According to r²SCAN on HSE06 geometries, W on Al's site in wurtzite AlN [P63mc] (charge -1, spin 2, about Cs symmetry, nucleus: N with 3 Al at 1.83 to 1.86 Å and 1 W at 2.16 Å, 2.16 Å from the atom with the most spin, mean of 2 alike) (remark: sensitive to the k-mesh; the sign means little, as η is near 1) has a quadrupolar coupling constant C$_{Q}$ for nitrogen-14 of -0.34 MHz.